| compound | symmetry | system | theory | remark | computed direct band gap [eV] | measured |
|---|---|---|---|---|---|---|
| thallium gallium telluride | I4/mcm, #140 | - | vdW-DF3-opt2 | - | 0.38 | - |
| alpha-beryllium chloride | Ibam, #72 | - | PBE0 | - | 8.48 | - |
| chalcopyrite cadmium germanium arsenide | - | on the r2SCAN+rVV10 structure | CAM-B3LYP | - | 2.58 | band gap 0.53 eV (chalcopyrite, 298 K) |
| Cs₂HgSe₈Sn₃ | P2₁2₁2₁, #19 | - | HSE06, corrected for spin-orbit coupling | - | 2.12 | band gap 1.96 eV (orthorhombic) |
| barium hexaboride | Pm-3m, #221 | on the r2SCAN structure | GLLB-SC | - | 0.19 | - |
| gold monoiodide | P4₂/ncm, #138 | - | LAK | it relaxed far from the starting structure | 2.85 | - |
| TlSe-type thallium monosulfide | - | on the r2SCAN+rVV10 structure | CAM-B3LYP | - | 4.00 | TlS (α-NaFeO2 type, R-3m): optical gap 1.0 eV (normal conditions, approximate, optical absorption) |
| Tm2S3 | Ia-3 | - | hybrid DFT (HSE06) | 4f levels left out | 3.20 | - |